Experiment gives V2C (phase not stated) a formation enthalpy of -146 kJ/mol (298 K). V2C [Pnma] was studied in DFT-PBEsol, where its enthalpy of formation equals -0.5 eV per atom.
Within DFT-r2SCAN, rock-salt HfN [#225] (remark: without LO-TO splitting) is found to have a maximum zone-center phonon frequency (no LO-TO splitting) of 500 cm-1.
RbTlSc2Te4 [#187] was studied in DFT-PBEsol, where its enthalpy of formation equals -1.1 eV per atom.
Ca2PdZn2 [#71] was studied in DFT-r2SCAN (remark: doubtful: it includes the strain energy of another functional's geometry), where its enthalpy of formation equals -0.5 eV per atom.
Within DFT-PBEsol, NiSi [#59] ([010]–[100] shear strain: +5.4%) is found to have a mean density of states in a window of roughly ±0.2 eV centred on EF of 0.289 states/eV per atom, an average vF of 5.661 10⁵ m/s, a ΔE vs. the undeformed cell of 13.42 meV atom⁻¹ and a shearing stress of 6.984 GPa.
PdAg4Zn4 [I4/mmm] was studied in DFT-PBEsol, where its lowest zone-center optical phonon frequency (negative if imaginary) equals 51.25 cm-1.
GaAl3BP5 [R3m] (+1% biaxial strain in the (10-10) plane) was studied in GW (G0W0 from PBEsol), where its calculated band gap Eg equals 1.7 eV.
C10H18Br2N4S2Sn [#2] (under 0.5 GPa pressure) was studied in HSE06+D3(BJ), where its calculated minimum direct band gap equals 4.572 eV.
Within DFT-PBEsol, ordered Al0.5In0.5S [#160] is found to have an enthalpy of formation of -0.8 eV per atom.
Sr2NbN3 [#15] ((001) biaxial strain, ε = +2%) was studied in DFT-HSE06, where its calculated minimum direct band gap equals 3.462 eV, its ΔE vs. the undeformed cell equals 5.690 meV atom⁻¹ and its mean biaxial stress (tension positive) equals 2.692 GPa.
Within HISS, ZrTeFI [#160] (at the lattice parameters of ZrTeHI) is found to have a calculated minimum direct band gap of 0.991 eV and a hole effective mass mh* harmonically averaged over directions of 0.490 m0.
Tl2SnF2Cl4 [#12] ((001) biaxial strain, ε = +2%) was studied in DFT-HSE06, where its calculated minimum direct band gap equals 4.516 eV.
Within MACE-MPA-0+D3(BJ) (machine-learned potential), LiNCO [#63] (remark: doubtful: it relaxed to a cell whose proportions differ from the given one's by over 8%) is found to have an enthalpy of formation of -1.1 eV per atom.
Zr2InN [R3m] was studied in PET-OMAD-S (machine-learned potential), where its volume equals 17 Å³/atom.
ScPb2NbO6 [#38] was studied in MACE-MPA-0 (machine-learned potential) (remark: without LO-TO splitting), where its maximum zone-center phonon frequency (no LO-TO splitting) equals 696 cm-1.
Y2NiAl4Ge2 [I4/mmm] (-1.2% biaxial strain in the (110) plane) was studied in DFT-PBEsol, where its volume equals 18 Å³/atom.